Calculated properties

orthorhombic BaCu₂HfSe₄(001) surface in I222, 12.7 Å thin film by HSE06 hybrid DFT -> ⟨dNN⟩ 2.481 angstrom, geometric slab thickness excluding atomic radii 11.64 angstrom, shortest interatomic contact 2.304 angstrom